| Formula | Symmetry | Functional | Result | lab value |
|---|---|---|---|---|
| NaAgSrBr₄ | Imma | r2SCAN+rVV10 | effective electron mass in the b direction 0.30 m_0; me* along c 0.36 m_0; a-axis electron effective mass 0.38 m_0 | - |
| Rb₆US₆ | R3̄ | r2SCAN+rVV10 | computed direct gap Eg^dir 1.23 eV; computed band-gap energy (incl. SOC) 1.07 eV | - |
| SrAg₅Al₇ | Imm2 | DFT (r2SCAN) | real permittivity ε′ at 633 nm -8.5; ε2 at 633 nm 32 | - |
| InCrO4Cl | C2/m | DFT (r2SCAN) | energy separation between the two highest valence bands 0.03 eV | - |
| FeRh | R-3m | DFT (r2SCAN) | net magnetic moment μ 0.00 μB per atom | FeRh (CsCl-type, Pm-3m): saturation moment per atom 1.85 μB (polycrystal, 52.0 at.% Rh; high-temperature ferromagnetic phase, extrapolated to 0 K, magnetization) |
| Sc₅CoIn₂ | Pbam | DFT (r2SCAN) | DOS at the Fermi level 0.62 per eV per atom | - |
| RbSnIO₆ | P6₃22 | DFT (r2SCAN) | mn* parallel to the (001) plane 0.51 m_0; me* along c 0.99 m_0 | - |
| Ca₁₀Si₃O₁₂(SO₄)₃F₂ | P6̄ | r2SCAN+SOC | r2SCAN band gap with spin-orbit coupling 5.32 eV | - |
| KNa₂ScCl₆ | R3 | r2SCAN+rVV10 | hole effective mass in the ab plane 23 m_0; effective hole mass along the crystallographic c axis 17 m_0 | - |
| FeCo₃Ga₄ | P4/mmm | DFT (r2SCAN) | ΔHf -0.14 eV/atom | - |
| Y₂MnRh₄P₃ | P4̄m2 | DFT (r2SCAN) | P 3p orbital occupancy per atom 3.6; occupied P 3p band center relative to the Fermi level -4.94 eV | - |
| C₁₁H₁₀N₂O₆ | P1̄ | hybrid DFT (HSE06) | computed direct gap Eg^dir 3.38 eV; computed band-gap energy (incl. SOC) 3.36 eV | - |
| Mg3Pt3Zn2 | Immm | DFT (r2SCAN) | second-order elastic constant C44 74.5 GPa; second-order elastic constant C55 83.2 GPa; second-order elastic constant C66 80.3 GPa | - |
| Fr₂MnVS₄ | C2/c | r2SCAN+rVV10 | computed direct gap Eg^dir 0.81 eV; computed band-gap energy (incl. SOC) 0.52 eV | - |
| CoRhAs6 | C2/m | DFT (r2SCAN) | second-order elastic constant C46 -0.1 GPa | - |
| Cs₂Ce(PO₄)₂ | P3̄m1 | DFT (r2SCAN) | energy separation between the two highest valence bands 0.00 eV | - |